low-density non-crystalline InGaZnO4 (mass density 5.24 g/cm³), O vacancy holding one H (charge 0; as H on metal; the missing O was bonded to 1 In and 2 Zn; nearest metals Zn at 1.9 Å, In at 2.4 Å, Zn at 2.9 Å, Ga at 3.1 Å and Ga at 3.4 Å) by r²SCAN (remark: not checked against measurements; a learned potential made the glass; the structure isn't a minimum in HSE06; this form is never the stable one in HSE06) => root-mean-square width of the entire electron spin resonance spectrum arising from indium, gallium and hydrogen hyperfine interactions 49.7 mT, root-mean-square width of the entire electron spin resonance spectrum arising from indium, gallium and hydrogen hyperfine interactions (neglecting the nucleus that broadens it most) 33.8 mT, spin-density participation ratio normalised to a cell of about 170 atoms 0.043